DFT results

Formula & System & Theory & Remark & C_Q(⁶⁷Zn) [MHz] \\
\hline
low-density amorphous structure of InGaZnO4 at 4.75 grams per cubic centimetre & Zn atom (bonded to 3 O; 3.79 Å from the defect) at an O vacancy holding one H (charge -1; as H on metal; the missing O was bonded to 1 In, 1 Ga and 1 Zn; nearest metals In at 1.7 Å, Zn at 1.8 Å, Ga at 2.3 Å, In at 3.7 Å and In at 4.2 Å) & HSE06 on r2SCAN geometries & such values missed their lab check; a learned potential made the glass; metals trap two of the electrons, and in HSE06 such forms are almost never as stable as charge +1 & -54.9 \\